crystal  symmetry  case  theory  ionisation energy [eV]
RbTlSe3  P21/c  (100) face  r2SCAN meta-GGA  5.0
beta-silver(I) molybdate  -  (100) face  r2SCAN meta-GGA  6.3
stannite Ag2CdGeSe4  -  (001) face  r²SCAN+rVV10  5.3
ZnSnF4  P-1  (001) face  r²SCAN+rVV10  6.0